Computed values

* Sc2TaNbN4O2 (Amm2, no. 38): HSEsol (remark: doubtful: it includes the strain energy of another functional's geometry) energy of mixing from ScNbN2O and ScTaN2O in the Cmmm structure -0.081 meV/atom